First-principles data

Compound; Symmetry; System; Method; Remark; Result
RhCo2(101) slab; P4/nmm, #129; t_film = 10.0 Å; PBEsol; -; "N(E) within ~0.2 eV of EF 1.405 states/eV per atom; spin polarisation near the Fermi level -32.47 %; highest spin moment of any atom 1.881 Bohr magnetons"
SrZn; Pnma; (001) surface, 6.2 Å film; HSE06; doubtful; N(E) within ~0.2 eV of EF 0.528 states/eV per atom
Pd2Ge3(001) slab; Pnma, #62; t_film = 9.5 Å; PBEsol; -; N(E) within ~0.2 eV of EF 0.375 states/eV per atom
Y3RhNi(010) slab; P2_1/m, #11; t_film = 5.9 Å; PBEsol; -; N(E) within ~0.2 eV of EF 0.803 states/eV per atom